According to rev-vdW-DF2, Ir(CH2CHCH2)(CO)3 on CH2CHCH2/Ir(111) at a precoverage of 3.1 CH2CHCH2/nm² (1.61 nm² cell) (remark: a bond is so stretched that an adsorbate may be little more than its pieces; a ligand is bound by another atom than usual) has a shortest Ir_ads–Ir_surf distance of 2.71 Å, a d_min(C–Ir), adsorbate C to surface Ir of 1.95 Å, a d_max(Ir-C) within the adsorbate of 2.26 Å, a longest intra-adsorbate C-C bond length of 1.43 Å and a d_max(C-O) within the adsorbate of 1.25 Å.